Calculated properties

| compound | symmetry | functional | CIELAB lightness | CIELAB red-green coordinate a* | CIELAB yellow-blue coordinate b* | C* |
|---|---|---|---|---|---|---|
| hexagonal LaAlGe | P6₃/mmc, hexagonal | DFT (r2SCAN) | 72 | 7 | 3 | 7 |